First-principles data

According to HSE06 on r2SCAN geometries, the inclusion of four cubically stacked layers on (0001) in Ge [P63/mmc] (both faces together, repeated every 59 Å) (remark: not checked against measurements; a shift away from the gap comes only from the repetition) has a calculated BGN of -0.031 eV, a valence band edge shift with respect to the perfect crystal of -0.022 eV and a CBM shift relative to the perfect crystal of 0.009 eV.

At the TASK on r2SCAN geometries level, the I$_1$ stacking fault on (0001) in beryllium oxide (BeO) [P6$_3$mc, #186] (ε$_{xx}$ = ε$_{yy}$ = −2% with x and y in the plane, one per 51 Å in a periodic cell) (remark: not checked against measurements) shows a calculated BGN of 0.033 eV, a valence band edge shift with respect to the perfect crystal of 0.022 eV and a CBM shift relative to the perfect crystal of -0.011 eV.

According to HSE06 on r2SCAN geometries, the APB on (110) in aluminum arsenide (AlAs) [F-43m, #216] (with in-plane displacement from the ideal configuration, normal strain ε$_⊥$ = −3%, including work against constant σ$_⊥$, fault repeat distance 30 Å) (remark: not checked against measurements) has a calculated BGN of 0.503 eV, a valence band edge shift with respect to the perfect crystal of 0.428 eV, a CBM shift relative to the perfect crystal of -0.075 eV and a calculated bandgap of the fault-free crystal of 1.832 eV.

At the HSE06 on r2SCAN geometries level, the intrinsic stacking fault on (111) in GaSb [F-43m] (repeated every 50 Å) (remark: a shift away from the gap comes only from the repetition) shows a calculated BGN of 0.005 eV, a valence band edge shift with respect to the perfect crystal of 0.016 eV and a CBM shift relative to the perfect crystal of 0.011 eV.

According to r2SCAN meta-GGA, the (111) intrinsic stacking fault in zinc sulfide (ZnS) [F-43m, #216] (3% out-of-plane compression, with work against the resulting constant stress counted in the energy, periodic array with 51 Å spacing) (remark: not checked against measurements; a shift away from the gap comes only from the repetition) has a calculated BGN of -0.020 eV, a valence band edge shift with respect to the perfect crystal of -0.008 eV and a CBM shift relative to the perfect crystal of 0.012 eV.

At the HSE06 on r2SCAN geometries level, the (10-10) inversion domain boundary with the IDB* structure in gallium nitride (GaN) [P6$_3$mc, #186] (3% out-of-plane compression, with work against the resulting constant stress counted in the energy, periodic array with 30 Å spacing) (remark: not checked against measurements; a shift away from the gap comes only from the repetition) shows a calculated BGN of -0.025 eV, a valence band edge shift with respect to the perfect crystal of -0.009 eV and a CBM shift relative to the perfect crystal of 0.016 eV.

According to r2SCAN meta-GGA, the prismatic stacking fault on (11-20) in GaP [P63mc] (with a shift of 1/2[1-101], repeated every 31 Å) (remark: not checked against measurements) has a calculated BGN of 0.068 eV, a valence band edge shift with respect to the perfect crystal of 0.046 eV and a CBM shift relative to the perfect crystal of -0.022 eV.

At the r2SCAN meta-GGA level, the coherent twin boundary through the cations on (111) in PbTe [Fm-3m] (repeated every 30 Å) (remark: not checked against measurements; a shift away from the gap comes only from the repetition) shows a calculated BGN of 0.049 eV, a valence band edge shift with respect to the perfect crystal of -0.032 eV and a CBM shift relative to the perfect crystal of -0.080 eV.

At the r2SCAN meta-GGA level, the hexagonal stacking inclusion, four layers thick, on (111) in gallium arsenide (GaAs) [F-43m, #216] (two interfaces together, periodic repeat of 52 Å) (remark: not checked against measurements; a shift away from the gap comes only from the repetition) shows a calculated BGN of 0.029 eV, a valence band edge shift with respect to the perfect crystal of 0.046 eV and a CBM shift relative to the perfect crystal of 0.018 eV.

According to r2SCAN meta-GGA, the extrinsic-type stacking fault on the (0001) plane of cadmium sulfide (CdS) [P6$_3$mc, #186] (periodic images 51 Å apart) (remark: not checked against measurements) has a calculated BGN of 0.038 eV, a valence band edge shift with respect to the perfect crystal of 0.013 eV and a CBM shift relative to the perfect crystal of -0.025 eV.

According to TASK on r2SCAN geometries, the APB on (110) in indium phosphide (InP) [F-43m, #216] (rigidly shifted along the boundary plane from the ideal structure, periodicity 29 Å) (remark: not checked against measurements) has a calculated BGN of 0.541 eV, a valence band edge shift with respect to the perfect crystal of 0.503 eV and a CBM shift relative to the perfect crystal of -0.038 eV.

According to r2SCAN meta-GGA, the (11-20) inversion domain boundary with the IDB* structure in indium arsenide (InAs) [P6$_3$mc, #186] (periodic images 30 Å apart) (remark: not checked against measurements; a shift away from the gap comes only from the repetition) has a calculated BGN of -0.028 eV, a valence band edge shift with respect to the perfect crystal of -0.008 eV and a CBM shift relative to the perfect crystal of 0.020 eV.

According to TASK on r2SCAN geometries, the (111) intrinsic stacking fault in cadmium telluride (CdTe) [F-43m, #216] (ε$_{zz}$ = +3% (z ∥ plane normal), enthalpy at the corresponding fixed σ$_{zz}$, repeat distance 43 Å) (remark: not checked against measurements; a shift away from the gap comes only from the repetition) has a calculated BGN of -0.005 eV, a valence band edge shift with respect to the perfect crystal of 0.002 eV and a CBM shift relative to the perfect crystal of 0.007 eV.

At the HSE06 on r2SCAN geometries level, the APB on (110) in zinc telluride (ZnTe) [F-43m, #216] (after in-plane rigid-body translation from the ideal structure, 3% tensile strain normal to the plane, including work against the constant stress, fault spacing 32 Å) (remark: not checked against measurements) shows a calculated BGN of 0.955 eV, a valence band edge shift with respect to the perfect crystal of 0.467 eV, a CBM shift relative to the perfect crystal of -0.488 eV and a calculated bandgap of the fault-free crystal of 2.004 eV.

At the TASK on r2SCAN geometries level, the inversion domain boundary of the type IDB* on (10-10) in AlN [P63mc] (under 3% compressive strain along the plane's normal, counting the work against that constant stress, repeated every 28 Å) (remark: not checked against measurements) shows a calculated BGN of 0.101 eV, a valence band edge shift with respect to the perfect crystal of 0.089 eV and a CBM shift relative to the perfect crystal of -0.011 eV.

At the HSE06 on r2SCAN geometries level, the (111) CTB in carbon (C) [Fd-3m, #227] (ε$_{zz}$ = +3% (z ∥ plane normal), enthalpy at the corresponding fixed σ$_{zz}$, repeat distance 36 Å) (remark: not checked against measurements; a shift away from the gap comes only from the repetition) shows a calculated BGN of -0.061 eV, a valence band edge shift with respect to the perfect crystal of -0.005 eV and a CBM shift relative to the perfect crystal of 0.057 eV.

According to TASK on r2SCAN geometries, the I1 stacking fault on (0001) in InN [P63mc] (repeated every 49 Å) (remark: not checked against measurements) has a calculated BGN of 0.036 eV, a valence band edge shift with respect to the perfect crystal of 0.019 eV and a CBM shift relative to the perfect crystal of -0.017 eV.

At the HSE06 on r2SCAN geometries level, the twin lamella three spacings thick on (111) in AlSb [F-43m] (both faces together, repeated every 54 Å) (remark: not checked against measurements) shows a calculated BGN of 0.019 eV, a valence band edge shift with respect to the perfect crystal of 0.018 eV, a CBM shift relative to the perfect crystal of -0.001 eV and a calculated bandgap of the fault-free crystal of 1.767 eV.

At the HSE06 on r2SCAN geometries level, the extrinsic-type stacking fault on the (111) plane of silicon carbide (SiC) [F-43m, #216] (periodic images 48 Å apart) (remark: a shift away from the gap comes only from the repetition; not converged with the faults' spacing) shows a calculated BGN of 0.015 eV, a valence band edge shift with respect to the perfect crystal of 0.056 eV and a CBM shift relative to the perfect crystal of 0.041 eV.

According to r2SCAN meta-GGA, the intrinsic stacking fault on (111) in ZnSe [F-43m] (under 3% compressive strain along the plane's normal, counting the work against that constant stress, repeated every 44 Å) (remark: not checked against measurements; a shift away from the gap comes only from the repetition) has a calculated BGN of -0.022 eV, a valence band edge shift with respect to the perfect crystal of -0.009 eV and a CBM shift relative to the perfect crystal of 0.013 eV.

According to r2SCAN meta-GGA, the (111) intrinsic stacking fault in boron nitride (BN) [F-43m, #216] (periodic images 48 Å apart) (remark: not checked against measurements; a shift away from the gap comes only from the repetition) has a calculated BGN of -0.001 eV, a valence band edge shift with respect to the perfect crystal of 0.035 eV and a CBM shift relative to the perfect crystal of 0.036 eV.

At the HSE06 on r2SCAN geometries level, the intrinsic stacking fault on (111) in Si [Fd-3m] (under 3% tensile strain along the plane's normal, counting the work against that constant stress, repeated every 45 Å) (remark: not checked against measurements; a shift away from the gap comes only from the repetition) shows a calculated BGN of 0.022 eV, a valence band edge shift with respect to the perfect crystal of 0.059 eV and a CBM shift relative to the perfect crystal of 0.037 eV.

According to r2SCAN meta-GGA, the (111) intrinsic stacking fault in boron phosphide (BP) [F-43m, #216] (periodic images 45 Å apart) (remark: not checked against measurements; a shift away from the gap comes only from the repetition) has a calculated BGN of 0.022 eV, a valence band edge shift with respect to the perfect crystal of 0.061 eV and a CBM shift relative to the perfect crystal of 0.039 eV.

At the TASK on r2SCAN geometries level, the I3 (T2) stacking fault on (0001) in CdSe [P63mc] (repeated every 57 Å) (remark: not checked against measurements) shows a calculated BGN of 0.019 eV, a valence band edge shift with respect to the perfect crystal of 0.005 eV and a CBM shift relative to the perfect crystal of -0.014 eV.

According to TASK on r2SCAN geometries, the I$_1$ stacking fault on (0001) in zinc oxide (ZnO) [P6$_3$mc, #186] (ε$_{xx}$ = ε$_{yy}$ = −2% with x and y in the plane, one per 51 Å in a periodic cell) (remark: not checked against measurements) has a calculated BGN of 0.017 eV, a valence band edge shift with respect to the perfect crystal of 0.008 eV and a CBM shift relative to the perfect crystal of -0.009 eV.

According to TASK on r2SCAN geometries, the (111) CTB in indium antimonide (InSb) [F-43m, #216] (rotation twin, 3% tensile strain normal to the plane, including the work done against that constant stress, repeat distance 35 Å) (remark: not checked against measurements; a shift away from the gap comes only from the repetition) has a calculated BGN of -0.007 eV, a valence band edge shift with respect to the perfect crystal of 0.003 eV and a CBM shift relative to the perfect crystal of 0.010 eV.

According to TASK on r2SCAN geometries, the coherent twin boundary through the cations on (111) in PbSe [Fm-3m] (repeated every 28 Å) (remark: not checked against measurements; a shift away from the gap comes only from the repetition) has a calculated BGN of -0.002 eV, a valence band edge shift with respect to the perfect crystal of -0.046 eV and a CBM shift relative to the perfect crystal of -0.044 eV.